{"formula": "*CHCHCHCH(C)O → *CHCCHCH(C)O + *H over Mo(111)", "xc": "r²SCAN+rVV10//rev-vdW-DF2", "remark": "not checked against measurements", "energy of reaction with all species adsorbed separately [eV]": 0.00}
{"formula": "dissociation of adsorbed SiHI₂ into SiI₂* and H* on Si-terminated t-WSi₂(112) (tetragonal)", "xc": "r²SCAN+rVV10//rev-vdW-DF2", "remark": "not checked against measurements; a pose with a barely broken bond is lower", "energy of reaction with all species adsorbed separately [eV]": -0.50}
{"formula": "*CH₃CH₂CH₃ → *CH₃CH₂CH₂ + *H over Ru(0001)", "xc": "optB88-vdW//rev-vdW-DF2", "remark": "not checked against measurements", "energy of reaction with all species adsorbed separately [eV]": -0.03}
{"formula": "reaction SiH₂CH₂CHCH₂* → CH₂CHCH₂* + SiH₂* on Si-terminated MnP-type RhSi(011) (axes b < a < c)", "xc": "optB88-vdW//rev-vdW-DF2", "remark": "not checked against measurements", "energy of reaction with all species adsorbed separately [eV]": 0.01}
{"formula": "amorphous SiO2 with 4.1 OH per nm²", "case": "reaction [C4H12NSi]* + Ru(C6H6)(chd) → [C4H12NSi]Ru(C6H6)* + chd (Ru(C6H6)(chd) = (benzene)(1,3-cyclohexadiene)ruthenium) at a full inhibitor layer of bis(dimethylamino)dimethylsilane (bound by SiMe2(NMe2)2 + H* → SiC4H12N* + C2H7N; 2.1 per nm²), less one molecule per cell,, 1.45 nm² cell", "xc": "ωB97M-V//r²SCAN+rVV10", "remark": "not checked against measurements; one patch of a glass that a learned potential made; the reference layer relaxed to a lower form; the slab has a lower form", "E(separated products) − E(separated reactants) [eV]": 2.09}
{"formula": "SiH₂N(CH₃)₂* dissociation into SiHN(CH₃)₂* + H* on ScSi(010) (Sc/Si termination, c < a < b setting)", "xc": "rev-vdW-DF2", "remark": "not checked against measurements; the program warned about an electronic state", "energy of reaction with all species adsorbed separately [eV]": -0.22}
{"formula": "surface step CH₃CH₂OH* + Cl* → CH₃CH₂O* + HCl* on an Rh(111) slab carrying 6.0 preadsorbed Cl atoms per nm²", "case": "slab cell with a surface area of 1.01 nm²", "xc": "r²SCAN+rVV10//rev-vdW-DF2", "remark": "not checked against measurements; the slab's lower magnetic state isn't used", "energy of reaction with all species adsorbed separately [eV]": 1.10}
{"formula": "CCHCHCHC* → CHCHCHC* + C* on the Al-terminated θ-CuAl₂ (001) surface", "xc": "RPBE//rev-vdW-DF2", "remark": "not checked against measurements", "energy of reaction with all species adsorbed separately [eV]": 0.81}
{"formula": "amorphous Si₃N₄ film surface with NH₂ and NH site densities of 4.3 and 4.3 nm⁻², respectively", "case": "reaction N-H* + CoCp2 → N-Co(C5H5)* + CpH (CoCp2 = bis(cyclopentadienyl)cobalt), in-plane cell area 1.16 nm²", "xc": "r²SCAN+rVV10", "remark": "not checked against measurements; its edge-sharing tetrahedra may be unusually reactive; its electronic state is in doubt; one patch of a glass that a learned potential made; the slab has a lower form", "E(separated products) − E(separated reactants) [eV]": 1.27, "energy of desorption of the volatile product [eV]": 1.48}
{"formula": "wurtzite-type CoO(0001) surface with a bridging OH coverage of 5.7 nm⁻² (model of the native oxide of Co)", "case": "reaction [C2H3O2]* + HfCl4 → Cl* + [C2H3O2]HfCl3* at a full inhibitor layer of acetic acid (bound by AcOH + OH* → C2H3O2* + H2O; 5.7 per nm²), in-plane cell area 1.40 nm²", "xc": "optB88-vdW//r²SCAN+rVV10", "remark": "not checked against measurements; in the adsorbed product the ligand only bridges to the surface; this method nearly closes the oxide's gap", "reaction energy from the separated reactants to the adsorbed products [eV]": -1.47}
{"formula": "amorphous HfO2 with 6.7 OH per nm²", "case": "reaction C6H6N* + H* → aniline at a full inhibitor layer of aniline (bound by aniline + OH* → C6H6N* + H2O; 4.2 per nm²), 1.19 nm² cell", "xc": "r²SCAN+rVV10", "remark": "this method missed its lab check on layers' densities and losses; one patch of a glass that a learned potential made", "reaction energy to the adsorbed products [eV]": -0.38}
{"formula": "otherwise H-saturated Si(001)(2×1)", "case": "reaction AsH2* + H* → AsH* + H2(g) (elimination from an adsorbed fragment; the group's H leaves with the other site's H, and its As atom bonds to that site) at the two atoms of one dimer (Si-AsH2 and Si-H), in-plane supercell area 2.36 nm²", "xc": "HSE06-D3(BJ)//r²SCAN+rVV10 with a CCSD(T) cluster correction", "remark": "not checked against measurements", "overall reaction energy, products separated [eV]": 1.02, "pre-desorption reaction energy (to adsorbed products) [eV]": 0.94, "energy required to desorb the gaseous product [eV]": 0.08}
{"formula": "decomposition of adsorbed Ta(NH₃)F to adsorbed Ta(NH₂)F and adsorbed H on the nitrogen-terminated (10-11) face of ε-TaN", "xc": "RPBE//rev-vdW-DF2", "remark": "this method puts whole depositions too far uphill", "energy of reaction with all species adsorbed separately [eV]": -1.38}
{"formula": "Ti(NH)F₃(a) → TiF₃(a) + NH(a), TiN(100), N/Ti termination", "xc": "r²SCAN+rVV10//rev-vdW-DF2", "remark": "this method puts whole depositions too far uphill", "energy of reaction with all species adsorbed separately [eV]": 2.24}
{"formula": "the reaction CH3F* → CH3* + F* on Al-terminated Al3Ti(110)", "xc": "optB88-vdW//rev-vdW-DF2", "remark": "not checked against measurements", "energy of reaction with all species adsorbed separately [eV]": -1.94}
{"formula": "amorphous Al2O3 with 7.2 OH per nm²", "case": "reaction O-H* + Ru(EtCp)2 → O-Ru(EtCp)* + EtCpH (Ru(EtCp)2 = bis(ethylcyclopentadienyl)ruthenium) at a full inhibitor layer of bis(dimethylamino)dimethylsilane (bound by SiMe2(NMe2)2 + H* → SiC4H12N* + C2H7N; 1.8 per nm²), less one molecule per cell,, 1.11 nm² cell", "xc": "HSE06-D3(BJ)//r²SCAN+rVV10", "remark": "not checked against measurements; one patch of a glass that a learned potential made; the slab has a lower form", "reaction energy from the separated reactants to the adsorbed products [eV]": 0.62, "E(separated products) − E(separated reactants) [eV]": 1.45}
{"formula": "the reaction SiF2I* → SiF2* + I* on Ni/Si-terminated NiSi(010) (axes b < a < c)", "xc": "optB88-vdW//rev-vdW-DF2", "remark": "not checked against measurements", "energy of reaction with all species adsorbed separately [eV]": -0.51}
{"formula": "scission of chemisorbed SiF₂ into adsorbed SiF and adsorbed F on CsCl-type RuSi(110) with Ru/Si termination", "xc": "rev-vdW-DF2", "remark": "not checked against measurements", "energy of reaction with all species adsorbed separately [eV]": 0.80}
{"formula": "surface reaction Ru(C₂H₅)F₄* + H* → RuF₄* + C₂H₆* on the Al-terminated RuAl(100) surface", "xc": "r²SCAN+rVV10//rev-vdW-DF2", "remark": "this method puts whole depositions too far uphill", "energy of reaction with all species adsorbed separately [eV]": -0.41}
{"formula": "the reaction CH3CC* → CH2CC* + H* on Si-terminated CoSi2(111)", "xc": "r²SCAN+rVV10//rev-vdW-DF2", "remark": "not checked against measurements", "energy of reaction with all species adsorbed separately [eV]": 0.27}
{"formula": "surface reaction MoF₃(a) → MoF₂(a) + F(a) on the Si termination of hexagonal MoSi₂(10-11)", "xc": "optB88-vdW//rev-vdW-DF2", "remark": "this method puts whole depositions too far uphill; the surface itself rearranges; a bond is so stretched that an adsorbate may be little more than its pieces", "energy of reaction with all species adsorbed separately [eV]": -0.31}
{"formula": "Cu (111), bare", "case": "reaction RuCp2 → C10H9Ru* + H* (by C-H scission; RuCp2 = bis(cyclopentadienyl)ruthenium) at a full inhibitor layer of butylphosphonic acid (bound by BuPO3H2 → PC4H10O3* + ½ H2; 5.4 per nm²), less one molecule per cell,, in-plane cell area 1.48 nm²", "xc": "r²SCAN+rVV10", "remark": "not checked against measurements; the inhibitors move aside, over an unknown barrier; the reference layer relaxed to a lower form", "reaction energy from the separated reactants to the adsorbed products [eV]": 2.28}
{"formula": "the reaction CH2CCH2* → CH2C* + CH2* on Ni-terminated δ-Ni2Si(100) (axes b < a < c)", "xc": "RPBE//rev-vdW-DF2", "remark": "not checked against measurements", "energy of reaction with all species adsorbed separately [eV]": 0.47}
{"formula": "NbF₅* + SiI₃* -> NbF₄* + SiFI₃* on Si-terminated NbSi₂ (10-12)", "xc": "RPBE//rev-vdW-DF2", "remark": "this method puts whole depositions too far uphill", "energy of reaction with all species adsorbed separately [eV]": -0.46}
{"formula": "ScF3(100) at its fivefold site", "case": "ligand transfer F* + HCl → Cl* + HF, which hands Cl to a top Sc atom (originally bonded to 5 F), 1.62 nm² cell", "xc": "RPBE//r²SCAN+rVV10", "remark": "not checked against measurements", "energy of reaction between the separated reactants and the separated products [eV]": 0.32, "final-state energy before desorption, relative to the separated reactants [eV]": 0.28, "E_des(product) [eV]": 0.04}
{"formula": "OSG (SiCOH) with two methyl groups per three Si atoms (modeled as Si₂₇C₁₈O₄₅H₅₄)", "case": "reaction Si-O + NH3 → Si-NH2 + H-O of one molecule with one Si-O bond, lowest among the bonds of this kind examined", "xc": "r²SCAN on r²SCAN+rVV10 geometries", "remark": "the same calculation in r2SCAN+rVV10 missed its lab check on reaction energies; the glass is a bond-switching model", "reaction energy relative to the gas-phase molecule and the pristine glass (negative = exothermic) [eV]": 0.26}
{"formula": "the reaction CHNH* → CNH* + H* on Al/Co-terminated CoAl(110)", "xc": "rev-vdW-DF2", "remark": "not checked against measurements", "energy of reaction with all species adsorbed separately [eV]": -0.01}
{"formula": "W (110), bare", "case": "reaction Mo(MeCp)(CO)2(NO) → Mo(MeCp)(CO)(NO)* + CO* (Mo(MeCp)(CO)2(NO) = dicarbonyl(methylcyclopentadienyl)(nitrosyl)molybdenum) at a full inhibitor layer of butanethiol (bound by BuSH → C4H9* + S* + ½ H2; 2.7 per nm²), in-plane cell area 1.48 nm²", "xc": "r²SCAN+rVV10", "remark": "not checked against measurements; other bonds change too; the inhibitors move aside, over an unknown barrier", "reaction energy from the separated reactants to the adsorbed products [eV]": -6.53}
{"formula": "SiFI* → SiI* + F* on C49 TiSi₂(021) (Si-terminated, a < c < b setting)", "xc": "optB88-vdW//rev-vdW-DF2", "remark": "not checked against measurements", "energy of reaction with all species adsorbed separately [eV]": -0.16}